Simulation summary

formula	space group	theory	remark	total magnetic moment per atom [μB per atom]
RbTbCdTe3	Cmcm, #63	r2SCAN+rVV10	4f moments left out	0.00